Compound	Symmetry	System	Method	Result
orthorhombic CoTa₂B₂	Immm, No. 71	-	PET-OMat-S (machine-learned potential)	bulk modulus 262 GPa
LiCo2IO6	R3	+0.75% biaxial strain in the (10-10) plane	r2SCAN	mean atomic volume 9.9 Å³/atom
rhombohedral AlCdAsTe	R3m, No. 160	-	LDA	direction-averaged hole mass m_h (harmonic mean) 0.137 m0; shear modulus (VRH average) 24.91 GPa; Young's modulus (Voigt–Reuss–Hill average) 65.70 GPa; stiffness matrix element C11 95.43 GPa; stiffness matrix element C12 40.34 GPa
monoclinic AlNiCl₆	C2/m, No. 12	-	rev-vdW-DF2	mean atomic volume 21.3 Å³/atom
tetragonal AgSrAs	I4₁md, No. 109	-	r2SCAN	ρ 5.867 g/cc; ⟨d_NN⟩ 2.843 Å; unit cell dimension a 4.418 Å; lattice parameter c 15.68 Å; shortest distance between silver and a neighbouring atom 2.577 Å
C18H12N4	P-1	at 0.5 GPa	rVV10	calculated bandgap 1.37 eV
Sb4TeSe3Cl4	P3m1	-1.6% biaxial strain in the (0001) plane	rVV10	mean atomic volume 29.1 Å³/atom
monoclinic WMnCa₂O₆	P2₁/c, No. 14	-	PBEsol	net magnetic moment μ 0.50 μ_B/atom
rhombohedral WY₆S₁₂	R3̄, No. 148	-2.4% biaxial strain in the (0001) plane	TASK	direction-averaged hole mass m_h (harmonic mean) 0.681 m0
hexagonal MoVP₂	P6₃/mmc, No. 194	-	PBEsol+DMFT	largest lasting magnetic moment of any d shell in the paramagnetic regime 0.230 μ_B; largest unscreened (instantaneous) d-shell local moment 1.870 μ_B; quasiparticle mass enhancement 1.240
rhombohedral ordered Hg₀.₄Cd₀.₆Te	R3m, No. 160	on the lattice of Hg2Zn3Te5	r2SCAN	calculated bandgap 0.61 eV
rhombohedral PdSrBr₆	R3̄, No. 148	+2% uniaxial strain along [1-100], other dimensions held	PBEsol	strain energy 1.078 meV atom⁻¹; σ_uniaxial (tensile > 0) 0.684 GPa